DFT results

## Y<sub>3</sub>Zn<sub>2</sub>Al<sub>9</sub> in Immm, #71
DFT (r2SCAN) results
resistivity times mean free path along worst axis: 25.1 ×10⁻¹⁶ Ω m²

## CaMgCu<sub>2</sub>Si<sub>2</sub> in P-3m1, #164
DFT (r2SCAN) results
resistivity times mean free path along worst axis: 17.6 ×10⁻¹⁶ Ω m²